[HISS] Al3 Fe2 Mn1 in Cmmm, orthorhombic: calculated band gap Eg = 0.00 eV
[HSE06] Ir2 Ni1 in P-3m1, trigonal, +1% uniaxial strain along [11-20]: calculated band gap Eg = 0.00 eV
[HSE06] HgCd4Se5 in I-4: calculated band gap Eg = 1.13 eV
[MVS] HfSeH2 in Pmn21, +2% uniaxial strain along [100], other dimensions held: calculated band gap Eg = 0.56 eV
[HSE06] Ag1 Ga2 Li1 Se3 Te1 in P1, triclinic: calculated band gap Eg = 2.18 eV
[HSE06] stannite-type Cu2ZnGeSe4, +1.8% shear strain between [001] and [100]: calculated band gap Eg = 0.90 eV; vs measured: unstrained Cu2ZnGeSe4 (tetragonal): band gap 1.63 eV
[r²SCAN] ordered AlP0.2As0.8 in Imm2, orthorhombic: calculated band gap Eg = 1.77 eV
[rVV10] Al1 As2 In2 N1 in Imm2, orthorhombic: calculated band gap Eg = 0.00 eV
[HSE06] As1 Ba2 O1 S5 Sc1 in I4mm, tetragonal: calculated band gap Eg = 0.00 eV
[PBEsol+DMFT] In1 Nb5 in P-62m, hexagonal: calculated band gap Eg = 0.00 eV
[r²SCAN+D4] ordered Cs0.5Rb0.5Na2CuS2 in Cmmm, orthorhombic: calculated band gap Eg = 2.41 eV
[HSE06] B2 Ba1 Ge1 O6 in R-3, rhombohedral, -1.5% uniaxial strain along [0001]: calculated band gap Eg = 6.07 eV